Ag<sub>3</sub>YS<sub>3</sub> (R-3, #148) | Meep, on r²SCAN with the gap of HSE06 | wire-grid PER at 193 nm: 31.5 dB | pass-axis transmittance of the wire grid at 193 nm: 26 %